When Sc,V co-doped antipolar orthorhombic Pbca ZrO$_2$ with 9.38% Sc and 9.38% V on the cation sites (no applied stress, one SQS realization with cell contents Zr$_{26}$Sc$_3$V$_3$O$_{64}$) is calculated with LDA (remark: not checked against measurements), the calculated energy band gap (counting any defect levels) is 1.80 eV.

When tetragonal (P42/nmc) ZrO2 with Al on 12.5% of the cation sites and compensating vacancies on 3.12% of the O sites, with the dopants filling adjacent cation planes in turn, normal to the polar phase's c axis (stress-free, Zr28Al4O62 cell) is calculated with HSE06 on r²SCAN+rVV10 geometries (remark: not checked against measurements), the calculated energy band gap (counting any defect levels) is 5.60 eV.

When Sc-doped antipolar orthorhombic Pbca HfO$_2$ with 12.5% Sc on the cation sites and 3.12% charge-compensating O vacancies on the O sites (ε$_{xx}$ = ε$_{yy}$ = +2% referred to the polar phase's (111) plane, this phase's own lowest-energy orientation, one SQS realization, Hf$_{28}$Sc$_4$O$_{62}$) is calculated with HSE06 on r²SCAN+rVV10 geometries (remark: not checked against measurements), the calculated energy band gap (counting any defect levels) is 5.42 eV.

When an antiparallel bilayer of GaSe-type AlTe in AbbA CbbC stacking (stacking order: bottom → top, anions: uppercase) is calculated with rev-vdW-DF2 with spin-orbit coupling (remark: not checked against measurements), the calculated energy band gap is 1.34 eV.

We ran LDA on cubic zinc-blende GaN with 4.17% of the cations substituted by Sr and 4.17% by Ti (no applied stress, one SQS realization with cell contents Ga$_{44}$Sr$_2$Ti$_2$N$_{48}$) (remark: the same calculation in HSE06 missed its lab check) and found that its calculated energy band gap (counting any defect levels) is 1.30 eV.

When layered hexagonal (held flat) GaN with Ca on 8.33% of the cation sites and Ti on 8.33% of the cation sites (clamped to the wurtzite phase's (0001) plane at +2% biaxial strain, one quasi-random Ga40Ca4Ti4N48 cell) is calculated with HSE06 on r²SCAN+rVV10 geometries (remark: this method missed its lab check), the calculated energy band gap (counting any defect levels) is 2.69 eV.

We ran LDA on Ga-doped antipolar orthorhombic Pbca Hf$_{0.5}$Zr$_{0.5}$O$_2$ with 12.5% Ga on the cation sites and 3.12% charge-compensating O vacancies on the O sites (ε$_{xx}$ = ε$_{yy}$ = 0% referred to the polar phase's (001) plane, this phase's own lowest-energy orientation, one SQS realization, Hf$_{14}$Zr$_{14}$Ga$_4$O$_{62}$) (remark: not checked against measurements) and found that its calculated energy band gap (counting any defect levels) is 3.79 eV.

We ran DD-PBE0 on r²SCAN+rVV10 geometries on BaTiO$_3$ (perovskite, 8 f.u. cell, 2 Ca in place of Ba, 2 Hf in place of Ti) (SQS, no configurational averaging, zero stress, space group: Cm) (remark: not checked against measurements) and found that its calculated energy band gap is 4.12 eV.

When cubic rocksalt (B1) Zn$_{0.67}$Mg$_{0.33}$O doped with aluminum on 12.5% of the cation sites, charge-balanced by vacancies on 6.25% of the cation sites (no applied stress, one SQS realization with cell contents Zn$_{23}$Mg$_{16}$Al$_6$O$_{48}$) is calculated with PBEsol (remark: the same calculation in HSE06 missed its lab check), the calculated energy band gap (counting any defect levels) is 1.96 eV.

When orthorhombic Pca2₁ ZrO$_2$ (-3% biaxial strain relative to the polar phase's (011) plane, lowest-energy orientation for this phase) is calculated with r²SCAN+rVV10 (remark: not checked against measurements), the calculated energy band gap is 4.44 eV.

We ran HSE06 on r²SCAN+rVV10 geometries on Ca-Zr co-doped wurtzite AlN with 8.33% Ca and 8.33% Zr on the cation sites (film orientation (0001), -3% biaxial strain, single quasi-random Al$_{40}$Ca$_4$Zr$_4$N$_{48}$ supercell, lowest unconstrained path located for switching 48 formula units) and found that its calculated energy band gap (at the transition state) is 3.12 eV.

When tetragonal HfO$_2$ in P42/nmc with Al at 6.25% and Gd at 6.25% of the cation sites and O vacancies at 3.12% of the O sites for charge neutrality (no applied stress, one SQS realization with cell contents Hf$_{28}$Al$_2$Gd$_2$O$_{62}$) is calculated with LDA (remark: not checked against measurements; the tetragonal cell is distorted, and is tetragonal only on average; 4f levels left out), the calculated energy band gap (counting any defect levels) is 4.22 eV.

We ran HSE06 on r²SCAN+rVV10 geometries on GaN:Ca,Zr (16.7 and 16.7 cat%, respectively), layered hexagonal structure with the layers fixed flat (in-plane lattice fixed to that of wurtzite (0001) at +2% biaxial strain, one Ga$_{32}$Ca$_8$Zr$_8$N$_{48}$ special quasirandom structure) (remark: this method missed its lab check) and found that its calculated energy band gap (counting any defect levels) is 2.30 eV.

When antipolar orthorhombic (Pbca) Hf0.25Zr0.75O2 with Mg on 6.25% of the cation sites and compensating vacancies on 3.12% of the O sites (stress-free, one quasi-random Zr23Hf7Mg2O62 cell) is calculated with HSE06 on r²SCAN+rVV10 geometries (remark: not checked against measurements), the calculated energy band gap (counting any defect levels) is 5.35 eV.

When polar orthorhombic (Pca21) ZrO2 with La on 6.25% of the cation sites and compensating vacancies on 1.56% of the O sites (clamped to the polar phase's (001) plane at +2% biaxial strain, in its own lowest orientation, one quasi-random Zr30La2O63 cell) is calculated with HSE06 on r²SCAN+rVV10 geometries (remark: not checked against measurements), the calculated energy band gap (counting any defect levels) is 4.94 eV.

When Y,V-codoped polar orthorhombic Hf$_{0.5}$Zr$_{0.5}$O$_2$ (Pca2₁) with 9.38% Y and 9.38% V on the cation sites (stress-free, single Hf$_{13}$Zr$_{13}$Y$_3$V$_3$O$_{64}$ special quasirandom structure, lowest-barrier path found without constraints for polarization reversal in 32 formula units) is calculated with HSE06 on r²SCAN+rVV10 geometries (remark: the polar phase is strongly distorted), the calculated energy band gap (at the transition state) is 3.54 eV.

We ran HSE06 on r²SCAN+rVV10 geometries on vacancy-compensated Sr-doped Hf$_{0.25}$Zr$_{0.75}$O$_2$ (monoclinic, P21/c) with 6.25% Sr on cation sites and 3.12% vacancies on O sites (no applied stress, one SQS realization with cell contents Zr$_{23}$Hf$_7$Sr$_2$O$_{62}$) (remark: not checked against measurements) and found that its calculated energy band gap (counting any defect levels) is 5.18 eV.

We ran HSE06 on r²SCAN+rVV10 geometries on the P21/c monoclinic phase of HfO$_2$ with Mg dopants on 6.25% of cation sites and Mo co-dopants on 6.25% (no applied stress, one SQS realization with cell contents Hf$_{28}$Mg$_2$Mo$_2$O$_{64}$) (remark: not checked against measurements) and found that its calculated energy band gap (counting any defect levels) is 3.00 eV.

When Be-Hf co-doped wurtzite GaN with 25% Be and 25% Hf on the cation sites (no applied stress, one SQS realization with cell contents Ga$_{24}$Be$_{12}$Hf$_{12}$N$_{48}$) is calculated with HSE06 on r²SCAN+rVV10 geometries (remark: this method missed its lab check), the calculated energy band gap (counting any defect levels) is 3.30 eV.

When layered hexagonal (held flat) ZnO with La on 8.33% of the cation sites and compensating vacancies on 4.17% of the cation sites (stress-free, one quasi-random Zn42La4O48 cell) is calculated with PBEsol (remark: the same calculation in HSE06 missed its lab check), the calculated energy band gap (counting any defect levels) is 0.93 eV.

We ran HSE06 on r²SCAN+rVV10 geometries on (V, N)-codoped ZrO$_2$ in the antipolar Pbca structure (12.5% cation and 6.25% anion substitution, respectively) (no applied stress, one SQS realization with cell contents Zr$_{28}$V$_4$O$_{60}$N$_4$) (remark: not checked against measurements) and found that its calculated energy band gap (counting any defect levels) is 3.64 eV.

When antipolar HfO$_2$ (Pbca, No. 61) with 3.12% C occupancy of the anion positions and 3.12% of the O positions unoccupied to compensate (fully relaxed Hf$_{32}$C$_2$O$_{60}$ supercell) is calculated with PBEsol (remark: not checked against measurements), the calculated energy band gap (counting any defect levels) is 2.33 eV.

We ran r²SCAN+rVV10 on GaN:Li,Zr (12.5 and 25 cat%, respectively), layered hexagonal structure with the layers fixed flat (no applied stress, one SQS realization with cell contents Ga$_{30}$Zr$_{12}$Li$_6$N$_{48}$) (remark: the same calculation in HSE06 missed its lab check) and found that its calculated energy band gap (counting any defect levels) is 1.80 eV.

We ran HSE06 on r²SCAN+rVV10 geometries on Y,W-codoped polar orthorhombic Hf$_{0.5}$Zr$_{0.5}$O$_2$ (Pca2₁) with 12.5% Y and 6.25% W on the cation sites (stress-free, one Hf$_{13}$Zr$_{13}$Y$_4$W$_2$O$_{64}$ SQS, homogeneous ferroelectric reversal, oxygen shifting across the cation planes via the Pbcm phase) and found that its calculated energy band gap (at the transition state) is 3.57 eV.